According to r²SCAN ΔSCF on HSE06 geometries, an In atom (bonded to 5 O at 1.96 to 2.47 Å; 5.2 Å from the defect's centre; 0.3 Å into the amorphous SiO2 from the interface) at an O vacancy with added N (charge +5; 0.9 Å into the amorphous InGaZnO4 from the interface) in a stack of a-SiO₂/a-InGaZnO₄ stack (remark: atoms' shifts narrowly missed their lab check; one small model of the interface; includes a wider rearrangement of the stack; an unsure alignment; atoms move off their sites) has a core-level In 3d binding-energy shift (relative to the same atom without the defect) of 1.35 eV. At the HSE06 ΔSCF on r²SCAN geometries level, an In atom (with a share of the trapped electrons; neighbours O at 2.06, 2.18 and 2.23 Å; nearest metal Zn at 2.64 Å; 1.6 Å from the defect) at an O vacancy with one H 4.2 Å away (charge -1; as H on metal; the missing O was bonded to 2 In and 2 Zn; the metals nearest to the vacant site are In at 1.6 Å, Zn at 2.0 Å, Zn at 2.5 Å, In at 3.1 Å and Zn at 3.3 Å) in a-InZnO (In:Zn = 1:2) (remark: not checked against measurements; a learned potential made the glass; it may ionize in a larger cell; metals trap two of the electrons, and in HSE06 such forms are almost never as stable as charge +1; without the cell's charged background, about 0.2 eV higher per unit of positive charge) shows a core-level In 3d binding-energy shift (relative to its element's mean in the defect-free film) of -0.50 eV. At the HSE06 ΔSCF on r²SCAN geometries level, an In atom (with a share of the trapped electrons; neighbours O at 2.19, 2.21, 2.26, 2.29 and 2.44 Å; nearest metal Ga at 2.58 Å; 2.74 Å from the defect) at interstitial H (charge -1; as a hydroxyl; nearest metals Ga at 2.4 Å, In at 2.7 Å, Ga at 2.8 Å, Ga at 3.1 Å and Ga at 3.2 Å) in a-InGaO (In:Ga = 1:2) (remark: not checked against measurements; a learned potential made the glass; metals trap two of the electrons, and in HSE06 such forms are almost never as stable as charge +1; includes a lasting rearrangement of the glass; without the cell's charged background, about 0.2 eV higher per unit of positive charge) shows a core-level In 3d binding-energy shift (relative to its element's mean in the defect-free film) of -0.49 eV. According to PBEsol ΔSCF on r²SCAN geometries, the P-S pair (PIn–SP) in InP (charge +1, atom: In with 1 S at 2.52 Å and 3 P at 2.53 to 2.55 Å, 2.5 Å from the defect) (remark: such values missed their lab check, which had only other elements; one k-point can split like atoms by about 0.3 eV) has a core-level In 3d binding-energy shift (relative to the perfect crystal) of 0.31 eV. According to HSE06 ΔSCF, an In atom (bonded to 5 O at 2.03 to 2.25 Å; 3.2 Å from the defect's centre; 5.1 Å into the amorphous In3GaZn2O8 from the interface) at an O vacancy with added 2 H (charge +4; 2.3 Å into the amorphous In3GaZn2O8 from the interface) in a stack of a-Al₂O₃/a-In₃GaZn₂O₈ stack (remark: atoms' shifts narrowly missed their lab check; one small model of the interface; includes a wider rearrangement of the stack; an unsure alignment; the passivant doesn't stay bonded at the defect; the defect has rebonded away from its first site) has a core-level In 3d binding-energy shift (relative to the same atom without the defect) of 1.27 eV. According to r²SCAN ΔSCF, an In atom (neighbours O at 2.11, 2.11, 2.16, 2.20, 2.31 and 2.55 Å; nearest metal Zn at 3.01 Å) in a-InZnO (In:Zn = 1:3) (defect-free quenched configuration #7) (remark: not checked against measurements; a learned potential made the glass) has a core-level In 3d binding-energy shift (relative to its element's mean in the defect-free film) of 0.42 eV. At the r²SCAN ΔSCF level, an In atom (neighbours O at 2.09, 2.10, 2.16, 2.16 and 2.30 Å; nearest metal Ga at 3.01 Å) in amorphous oxide with a metal composition of In:Ga:Zn = 10:1:1 (defect-free quenched configuration #6) (remark: not checked against measurements; a learned potential made the glass) shows a core-level In 3d binding-energy shift (relative to its element's mean in the defect-free film) of 0.17 eV. At the LAK ΔSCF on r²SCAN geometries level, an In atom (neighbours O at 2.03, 2.10, 2.10, 2.29 and 2.36 Å; nearest metal Zn at 3.08 Å; 2.25 Å from the defect) at an O vacancy (charge +2; the missing O was bonded to 1 In and 1 Ga; nearest metals In at 2.3 Å, Zn at 2.9 Å, Ga at 3.1 Å, In at 3.2 Å and In at 3.3 Å) in amorphous InGaZnO4 (cooled at 3 K/ps) (remark: not checked against measurements; a learned potential made the glass; includes a lasting rearrangement of the glass; without the cell's charged background, about 0.2 eV higher per unit of positive charge) shows a core-level In 3d binding-energy shift (relative to its element's mean in the defect-free film) of 0.66 eV.